Computed values

Compound & Space group & System & Method & WF [eV] \\
\hline
YIrSn & Pnma & (001) surface, 11.9 Å film & HSE12s & 3.4 \\
rhombohedral VMo$_4$ (0001) & No. 166 & 4.5 Å thin film & r²SCAN+SOC & 3.7 \\
tetragonal MgAg$_2$Cu (100) & No. 119 & 9.8 Å thin film & v2-sregTM & 4.0 \\
MgCdSSe & P4/mmm & (110) surface, 13.6 Å film & PBEsol+D3(BJ) & 5.0 \\